First-principles data

We ran DFT (r2SCAN) on calcium zinc aluminum silicide (CaZn2AlSi) in I-4m2 and found that its Vzz at the Ca nucleus is 1.47 ×10²¹ V/m², its asymmetry parameter η of the Ca EFG tensor is 0.00, its magnitude of the Ca quadrupole coupling constant is 1.45 MHz, its highest Ca NQR frequency is 0.311 MHz, its Vzz at the Zn nucleus is -4.22 ×10²¹ V/m² and its asymmetry parameter η of the Zn EFG tensor is 0.52. When ordered Rb1.5Li0.5CuCl4 in C2/m is calculated with r²SCAN+rVV10, the spacing between the uppermost valence band and the next one of like spin is 0.02 eV. We ran r²SCAN+rVV10 shifted to the HSE06 gap on tetragonal pentaerythritol (C5H12O4) and found that its absorption threshold for vertical transitions at α = 1 μm⁻¹ is 7.35 eV, its calculated optical absorption onset relative to Eg is 0.42 eV, its absorption threshold for vertical transitions at α = 10 μm⁻¹ is 8.74 eV, its direct contribution to the absorption coefficient at 589 nm is 0.00 per μm and its ideal solar cell efficiency for a 0.5 μm thick absorber with direct absorption only is 0.0 %. When spinel CdSc2Se4 is calculated with r²SCAN+rVV10 shifted to the HSE06 gap, the direct contribution to the absorption coefficient at 589 nm is 1.0 per μm and the ideal solar cell efficiency for a 0.5 μm thick absorber with direct absorption only is 24.2 %. When Cr4V2O9 in P-3c1 is calculated with r²SCAN+U shifted to the HSE06 gap, the long-wavelength limit of the optical refractive index n∞ is 2.29, the ε∞ is 5.26, the refractive index at a wavelength of 589 nm is 2.39, the Δn (long-wavelength limit) is 0.016, the birefringence value (Δn) at λ = 589 nm is 0.024 and the constringence is 16. When ordered Y2GeSe0.5S0.5 in P2/m is calculated with DFT (r2SCAN), the ΔHf is -1.65 eV atom⁻¹. When intermetallic Y2Ir5Zn5 in Pmmm is calculated with DFT (r2SCAN), the Re εr at 633 nm wavelength is -7.6 and the imaginary part of the dielectric function at 633 nm is 18. When CaCu5-type NdIr5 is calculated with DFT (r2SCAN), the DOS at EF is 1.22 per eV per atom.